Ni₄AgCu₄Sn₃ (space group Cm), Al incorporated on the Sn sublattice (next to 2 Ag, 6 Cu and 4 Ni), 1-in-9 replacement by optPBE-vdW => ΔE_sub -0.91 eV
K₂PbSSe (space group P2₁/m), (010) face, 6.5 Å thin film by DFT (r2SCAN) => ionization potential (IP) 3.95 eV
anatase TiO2 (space group I41/amd), Y substituting for Ti, 1 in 18 by r2SCAN+D3(BJ)-ATM => total spin magnetic moment of the cell 1 Bohr magnetons, maximum site-projected spin moment 0.189 Bohr magnetons
La₃Rh₂CuIn₃ (space group P31m), neutral antisite Cu on the In sublattice, 27 atoms per supercell, pure elements as reference by DFT (r2SCAN) => formation energy 1.26 eV
Ag₄CuS₂ (space group R3̄m), (0001) face, 14.2 Å thin film by PET-MAD-S 1.6 (machine-learned potential) => surface formation energy 0.16 J/m2
Sc₂NiIn₂Sn₄ (space group Cmmm), (100) face, 8.5 Å thin film by DFT-LDA (remark: doubtful: it includes the strain energy of another functional's geometry) => surface formation energy 1.18 J/m2
SrTa2O6 (space group C2/m), (010) surface, 7.7 Å film by HLE17 => E_vac − E_CBM 3.90 eV
Ti₃MoRh (space group Cmcm) by r2SCAN+SOC => density of states within about 0.2 eV of the Fermi energy 0.956 states/eV per atom
Zr₅Sb₃S (space group P6₃/mcm), Mo incorporated on the Sb sublattice, 1-in-12 replacement by DFT (r2SCAN) => density of states within about 0.4 eV of the Fermi energy 0.565 states/eV per atom
Mg2VO4 (space group Fd-3m), Sb substituting for Mg, 1 in 8 by DFT (r2SCAN) => density of states within about 0.4 eV of the Fermi energy 0.248 states/eV per atom, spin polarization around the Fermi energy 79.03 %, total spin magnetic moment of the cell 5.046 Bohr magnetons, maximum site-projected spin moment 1.431 Bohr magnetons
Y₃Si, (010) slab, ~14 Å thick, outermost Y replaced by Sc by DFT (PBEsol) => E_vac − E_F 3.06 eV
HfOsAs (space group P6̄2m), (101̄0) face, 11.3 Å thin film by MACE-MPA-0 (machine-learned potential) => surface formation energy 1.87 J/m2